DFT results

When a two-dimensional crystal of niobium(IV) selenide (NbSe2) is calculated with DFT-LDA (remark: without LO-TO splitting), the highest zone-center phonon is 298 cm-1.
When Ba2ScTaO6 (P4/mmm) is calculated with GGA-PBE (remark: without LO-TO splitting), the highest zone-center phonon is 722 cm-1.